First-principles data

Formula, Symmetry, Method, Remark, Enthalpy of mixing ΔH_mix with respect to pure R-3m bismuth and R-3m antimony [meV atom⁻¹]
rhombohedral BiSb (bismuth antimonide), R3m, DFT-LDA, doubtful: it includes the strain energy of another functional's geometry, 0.397